Calculated properties

1. otherwise hydrogen-covered silicon (111) face, band of the antisymmetric P-H stretch of PH2 bonded to Si (one mode per cell) at the reacting site after the step PH3(g) → PH2* + H* (at two neighbouring top atoms (bare Si and bare Si)), A_cell = 1.2 nm²: r2SCAN+rVV10 (remark: the product may have lower forms) harmonic frequency ω 2373 1/cm, anharmonic vibrational frequency in the Morse approximation 2282 1/cm, harmonic frequency with H replaced by D 1706 1/cm
2. reaction Mo(cyclo[C(CH2)CHCHCHCHCH])(PhMe)* → Mo(PhMe)* + cyclo[C(CH2)CHCHCHCHCH]* on Mo(110): RPBE//rev-vdW-DF2 (remark: the saddle has no imaginary mode on a rigid slab; the barrier may be far too high, as the path may not begin at the reactant's lowest pose) activation energy from the adsorbed reactant 1.11 eV
3. SnO2 in the rutile structure, stress-free, space group P42/mnm, the ideal rutile cell's axes a ≤ b: GGA-PBEsol (remark: the same calculation in r2SCAN+rVV10 missed its lab check) a-axis soft-mode frequency 220 1/cm, soft-mode frequency along the b axis 220 1/cm, soft-mode frequency along the c axis 447 1/cm
4. silanol-terminated SiO2 (α-cristobalite, (101) face) with 4.9 single ≡Si–OH sites per nm², O atom (in C2H6InO3; bonded to 2 O) of the adsorbed product of the step O-InMe2* + O3 → O-InMe(CH2-OOOH)* (earlier: InMe3 binds at O-H and loses Me as CH4), surface concentration Γ = 0.61 nm⁻²: r2SCAN on r2SCAN+rVV10 geometries (remark: the product may have lower forms) O Bader charge (ground state) -0.09 e